Simulation summary

According to r²SCAN, triclinic LaY2GaO6 in #1 has a calculated minimum direct band gap of 4.46 eV.

According to HSE, orthorhombic gadolinium molybdate has a calculated minimum direct band gap of 5.11 eV.

According to HSE, wurtzite manganese(II) oxide has a calculated minimum direct band gap of 2.01 eV, a D_calc of 4.46 g cm⁻³ and an energy above the convex hull of competing phases of -106 meV per atom. Experiment gives MnO (manganosite, Fm-3m) a density of 5.44 g/cm³.

According to HSE, monoclinic silver orthovanadate in #11 has a calculated minimum direct band gap of 2.86 eV, a D_calc of 5.79 g cm⁻³ and an energy above the convex hull of competing phases of 16 meV per atom.

At the r²SCAN level, rhombohedral ordered Mg0.5Hg0.5O in #166 shows a calculated minimum direct band gap of 2.86 eV.

According to HSE, triclinic BiBeRuO5 in #2 has a calculated minimum direct band gap of 1.13 eV.

According to HSE, Li2RuNbO6 in R-3 has a calculated minimum direct band gap of 2.62 eV.

At the HSE level, rhombohedral Ga2GeSi2Te3 in #160 shows a calculated minimum direct band gap of 0.82 eV and a bandgap calculated with spin–orbit coupling (SOC) of 0.42 eV.

According to r²SCAN, triclinic YAg3PdO4 in #2 has a calculated minimum direct band gap of 1.48 eV.

At the HSE level, orthorhombic HfB4O8 in #62 shows a calculated minimum direct band gap of 5.84 eV, a D_calc of 5.45 g cm⁻³ and an energy above the convex hull of competing phases of 35 meV per atom.

According to HSE, Ga2GeO5 in Pnnm has a calculated minimum direct band gap of 4.48 eV and a bandgap calculated with spin–orbit coupling (SOC) of 4.48 eV.

At the r²SCAN level, orthorhombic ordered Sr0.6Ca0.4O in #65 shows a calculated minimum direct band gap of 3.68 eV.